Simulation summary

As at the bcc Mo Σ11 (332)[11̄0] symmetric tilt boundary, solute on the Mo site 0.7 Å away from the interface plane, boundary area of 0.93 nm² per solute atom by r²SCAN (remark: this method missed its lab check) -> E_seg vs. substitutional solute in bulk Mo (E_seg < 0: segregation favored) -0.98 eV
interfacial Ga in the Mo(110)/Si₃N₄(0001) coincidence interface (beta polymorph of Si₃N₄), one impurity atom per 1.05 nm², near-coincidence match of 15:2 surface cells, in-plane rotation 19.5°, misfit accommodated by straining Si₃N₄ 3.6% and 1.5% by RPBE (remark: not checked against measurements; an idealized interface, with no sites tried inside the Si3N4) -> segregation energy at the preferred site with respect to the substitutional position in bulk Mo (negative = exothermic) -0.68 eV
scandium at the coincidence-lattice interface of molybdenum (110) with the nitrogen-terminated (111) face of TiN, most compressed Mo site substituted (one solute per 0.98 nm²), 14:13 commensurate cells, misorientation 0.8°, TiN strains 0.2% and -2.7% by r²SCAN (remark: not checked against measurements; an idealized interface, with no sites tried inside the TiN) -> E_seg vs. substitutional solute in bulk Mo (E_seg < 0: segregation favored) -1.73 eV